First-principles data

With r2SCAN+rVV10, we obtain for C<sub>6</sub>H<sub>8</sub>Br<sub>2</sub>Cl<sub>4</sub>N<sub>4</sub>Pd (space group C2/c) an electric field gradient (EFG) V<sub>zz</sub> at bromine nuclei of 85.0 ×10²¹ V/m², a quadrupole asymmetry parameter for bromine of 0.05, a modulus of the bromine nuclear quadrupole coupling e²Qq/h of 634 MHz and a highest NQR transition frequency for Br of 317 MHz.
Calculations on strontium tin sulfide (Sr<sub>2</sub>SnS<sub>3</sub>) (space group C2/c) with r2SCAN+rVV10 yield an energy spacing of the two uppermost valence bands of 0.00 eV.